Li<sub>2</sub>H<sub>6</sub>S<sub>3</sub>O [Cm, no. 8] | r²SCAN+D3(BJ) (remark: doubtful: the cell and its end members may not have kept one structure) | energy of mixing ΔE<sub>mix</sub> (reference states: LiH<sub>3</sub>O<sub>2</sub> and LiH<sub>3</sub>S<sub>2</sub>, both in space group C2/m): 57.62 meV per atom